Q: What does vdW-DF-C09 give for SrPb2Bi [P4/mmm] (+1.6% biaxial strain in the (110) plane, other dimensions held)?
A: The calculated band gap is 0.00 eV.

Q: What does r2SCAN+rVV10 give for TiTe3 [P21/m]?
A: The calculated band gap is 0.00 eV.